Calculated properties

| crystal | space group | system | theory | wavenumber below which vibrational modes carry 50% of the heat current [1/cm] | wavenumber below which vibrational modes carry 90% of the heat current [1/cm] |
|---|---|---|---|---|---|
| tetragonal Sr4SiP4 | P42/nmc, tetragonal | at 300 kelvin | r2SCAN+rVV10 | 40 | 89 |
| orthorhombic MgSr2Sb2 | Cmc21, orthorhombic | at 300 kelvin | r2SCAN+rVV10 | 37 | 90 |
| orthorhombic InBiLa2O7 | Imma, orthorhombic | at 600 kelvin | r²SCAN | 48 | 131 |
| trigonal UCr2O6 | P-31m, trigonal | at 300 kelvin | r2SCAN+U | 81 | 230 |